Computed values

With r²SCAN, we obtain for AlZnLuC2 [P3m1, trigonal] (temperature: 300) a maximum directional lattice thermal conductivity at 300 K from the Boltzmann transport equation with r2SCAN of 16.34 W/(m K), an isotopically pure average lattice thermal conductivity at 300 K (r2SCAN, BTE) of 15.78 W/(m K), a four-phonon contribution to the total scattering rate of heat-carrying phonons at 300 K (BTE, r2SCAN) of 4.5 %, a MFP below which phonons contribute 50% of κ_lat at 300 K (r²SCAN, BTE) of 102.9 nm, a r2SCAN phonon thermal conductivity in the a direction at 300 K from Boltzmann transport theory of 16.34 W/(m K) and a κL along b at 300 K (r2SCAN, phonon BTE) of 16.34 W/(m K).